Calculated properties

Q: What does LAK on r2SCAN geometries give for an O atom (bonded to 1 In and 2 Ga; 2.62 Å from the defect) at an O vacancy holding one H (charge -1; as H on metal; the missing O was bonded to 1 In, 1 Ga and 1 Zn; nearest metals Ga at 1.8 Å, Zn at 2.1 Å, In at 2.3 Å, Zn at 2.9 Å and Zn at 3.2 Å) in amorphous InGaZnO4 of low density (5.24 g/cm³) (remark: such values missed their lab check; a learned potential made the glass; it may ionize in a larger cell; metals trap two of the electrons, and in HSE06 such forms are almost never as stable as charge +1)?
A: The ¹⁷O QCC (C_Q) is 5.45 MHz.